compound & system & theory & remark & core-level W 4f7/2 binding energy (from the Fermi level, calibrated to one measured line) [eV] & core-level W 4f7/2 binding-energy shift (relative to the substrate's own line) [eV] & initial-state part of the W 4f7/2 shift (relative to the substrate's own line) [eV] & final-state (screening) part of the W 4f7/2 shift (relative to the substrate's own line) [eV] \\
\hline
bare W(110) & surface W atom (bonded to 10 W, and to Hf of the adsorbate; 0.1 Å below the adsorbate-free surface's top heavy atom) beside intact adsorbed Hf(OMe)4, coverage 0.88 per nm² & r2SCAN ΔSCF on r2SCAN+rVV10 geometries & its lab check passed, but had no case like this & 30.74 & -0.65 & -0.57 & -0.08 \\